DFT results

compound	symmetry	case	theory	WF [eV]
AuCu3-type YSn3	Pm-3m	(221) surface	r²SCAN	3.85
ErNi4As2	P42/mnm	(210) facet, non-spin-polarized	r²SCAN	3.79
A15 V3As	Pm-3n	(310) facet	r²SCAN	4.01
Mo2B3	Cmcm	(170) facet	r²SCAN	4.85
YRh3Si2	Imma	(101) facet	r²SCAN	4.52
Nd2Rh3Al9	Cmcm	(310) facet	GGA-PBEsol	3.50
Dy4GaS2	Cmcm	(012) facet	r²SCAN	3.66
Hf2SnN MAX phase	P63/mmc	(10-11) surface	r²SCAN	3.71
alpha-ThSi2-type LaGe2	I41/amd	(105) facet	r²SCAN	3.61
δ-AuSn	P63/mmc	(20-21) surface	r²SCAN	4.38
LaPdIn5	P4/mmm	(102) surface	r2SCAN+rVV10	3.90
Zr2Se3	C2/m	(010) facet	r²SCAN	4.24
HoIrSi2	Cmcm	(001) facet	r²SCAN	4.22
Sc4GeTe3	C2/m	(001) facet	r²SCAN	3.85
SrAg2Si2	I4/mmm	(110) facet	r²SCAN	3.66
HfZr5N6	C2/m	(131) surface	r²SCAN	2.15
RbHfSe2	P-3m1	(10-11) surface	r2SCAN+rVV10	2.55
FeB-type HfB	Pnma	(211) facet	GGA-PBEsol	3.64
ZnAl2Si	P4/mmm	(211) surface	r2SCAN+rVV10	4.23
pyrite CoS2	-	(110) facet	r²SCAN	5.44
Sc7Si2Te2	Imm2	(010) facet	r²SCAN	3.71
Fe3GaSi2	P4/mmm	(103) surface, no spin	r²SCAN	4.88
Mn6AlSi	C2/m	(010) surface	r²SCAN	4.28
KPtIn6	P4/mmm	(102) facet	r²SCAN	3.77
Ca2LaIr	Pnma	(021) facet	r2SCAN+rVV10	2.73
Sc3GeTe2	R-3m	(01-12) surface	r²SCAN	3.94
PrPd2Ga3	P6/mmm	(11-21) facet	r²SCAN	3.98
BaZn3Al2	P6/mmm	(20-21) facet	r2SCAN+rVV10	3.15
PtBiSb	P213	(100) facet	r²SCAN	4.46
Li2CoIn8	P4/mmm	(113) facet	r²SCAN	4.02
FeCo3Al2	P-3m1	(0001) facet	r²SCAN	4.23
La2CoC	Immm	(001) facet	r²SCAN	2.95